Calculated properties

r2SCAN+SOC run on Cr2RhN (#187) finished: μ_orb of Cr (spins ∥ [120]) = -0.008 μ_B
r²SCAN run on Zr(PO4)F (#15) finished: rms displacement of O along the a axis at 298 K = 0.105 Å, rms displacement of O along the b axis at 298 K = 0.102 Å, u_rms of O along c at 298 K = 0.106 Å, rms displacement of F along the a axis at 298 K = 0.125 Å, rms displacement of F along the b axis at 298 K = 0.115 Å, u_rms of F along c at 298 K = 0.124 Å
r²SCAN run on KBiHgF6 (#163) finished: EFG Vzz (Hg) = 13.1 ×10²¹ V/m², EFG asymmetry parameter η at the Hg site = 0.00, size of the Hg NMR quadrupolar coupling CQ = 122 MHz, highest Hg NQR frequency = 61.2 MHz
r2SCAN+rVV10 shifted to the HSE06 gap run on C13H3BBr6F2N2S (#2) finished: 589 nm refractive index = 3.21
r2SCAN with HSE06 band edges run on BaSbO(BO3) (#62), substitutional tin on the antimony site, defect formation energy minimized over growth conditions (remark: further charges may be stable) finished: formation energy in the +1 charge state with the Fermi level at the valence band maximum = -0.07 eV
r²SCAN run on amorphous cobalt-zirconium-silicon (65 at.% Co, 17 at.% Zr and 18 at.% Si) (remark: a learned potential made the glass; the density missed its lab check) finished: mean coordination by solid-angle shells = 12.230, mean bond length by solid-angle shells = 2.624 Å
r²SCAN run on ScTa2Pt9 (#123) finished: EFG Vzz (Ta) = 2.63 ×10²¹ V/m²
r²SCAN run on Sc5AuIn4 (#123) finished: EFG Vzz (Au) = 7.78 ×10²¹ V/m², EFG asymmetry parameter η at the Au site = 0.00, size of the Au NMR quadrupolar coupling CQ = 103 MHz, highest Au NQR frequency = 51.5 MHz
r²SCAN run on Cu2Au2Bi (#127) finished: EFG Vzz (Au) = 13.5 ×10²¹ V/m², EFG asymmetry parameter η at the Au site = 0.01
r2SCAN with HSE06 band edges run on pseudowollastonite-type BaGeO3 (C2/c), Al on Ge's site, site 4e at 0 0.83 0.25, in the growth that favours it most finished: formation energy in the 0 charge state with the Fermi level at the valence band maximum = 2.03 eV, formation energy in the -1 charge state with the Fermi level at the valence band maximum = 3.53 eV
r²SCAN run on Sc4OsCd3 (#123) finished: EFG Vzz (Os) = 13.6 ×10²¹ V/m², EFG asymmetry parameter η at the Os site = 0.00, size of the Os NMR quadrupolar coupling CQ = 284 MHz, highest Os NQR frequency = 142 MHz
r2SCAN with HSE06 band edges run on CdCN2 (#166), antisite cadmium on the nitrogen sublattice, chemical potential limit: equilibrium with host decomposition phases (remark: further charges may be stable) finished: formation energy in the +3 charge state with the Fermi level at the valence band maximum = 0.59 eV, formation energy in the +2 charge state with the Fermi level at the valence band maximum = 1.76 eV
r2SCAN+U run on Cu2AuF6 (C2/c) finished: size of the Au NMR quadrupolar coupling CQ = 31.4 MHz, highest Au NQR frequency = 17.4 MHz
r2SCAN+rVV10 run on CsAuPuSe3 (#63), 197Au Mössbauer spectrum finished: quadrupole splitting ΔEQ of Au = -1.23 mm/s, EFG Vzz (Au) = -11.6 ×10²¹ V/m², EFG asymmetry parameter η at the Au site = 0.14
HSE06+SOC run on ZnS (#186), electrons finished: thermoelectric power (TEP) at 900 K with doping of 1e+18 per cubic centimetre = -431 μV K⁻¹, thermoelectric power (TEP) at 900 K with doping of 1e+19 per cubic centimetre = -238 μV K⁻¹, thermoelectric power (TEP) at 900 K with doping of 1e+20 per cubic centimetre = -86 μV K⁻¹
r2SCAN+SOC run on Lu2CoB6 (#55) finished: magneto-crystalline anisotropy energy density K_MCA = 0.049 MJ/m³, anisotropy energy E_ani = 0.027 meV per magnetic atom